Computed values

At the LDA (VWN) level, CoMnLa (Imma, no. 74) (+3% biaxial strain in the (001) plane, other dimensions held) shows a net spin moment of 1.08 μB per atom.
At the r²SCAN level, LiMn (Pm-3m, no. 221) (remark: not the ground state) shows a net spin moment of 2.07 μB per atom.